{"formula": "α-cristobalite SiO₂(101) with a single-silanol density of 4.9 nm⁻²", "case": "band of the Si-O stretch of O bonded to Hf and Si (mixed with the Hf-O stretch of O bonded to Hf and Si; one mode per cell) at the reacting site before the step O-HfBr3* + NH3 → O-HfBr2(NH2)* + HBr (earlier: HfBr4 binds at O-H and loses Br as HBr), 1.6 nm² supercell", "xc": "rev-vdW-DF2", "remark": "not checked against measurements", "infrared intensity (per cell, field normal to the surface) [km/mol]": 380}